Simulation summary

| Compound | Space group | Case | Method | Result |
|---|---|---|---|---|
| NiPtAuZn | P4/mmm | 1 + 1 superlattice | AM05 | electronic density of states near the Fermi level (within about 0.4 eV) 0.975 states/eV per atom; spin polarization near the Fermi level -18.10 %; maximum site-projected spin moment 0.250 μ_B |
| CoSnPb | P4/nbm | 2 + 2 superlattice | DFT-PBEsol | E_f 0.08 eV atom⁻¹ |
| FeCl2 | - | sheet, two layers, turned 180°, Cl over Cl | DFT (LDA) | electronic density of states near the Fermi level (within about 0.2 eV) 0.870 states/eV per atom; spin polarization near the Fermi level -100 %; maximum site-projected spin moment 3.484 μ_B |
| UBiTe | P4/nmm | - | WC | electronic density of states near the Fermi level (within about 0.4 eV) 2.163 states/eV per atom; spin polarization near the Fermi level 86.87 %; maximum site-projected spin moment 2.422 μ_B |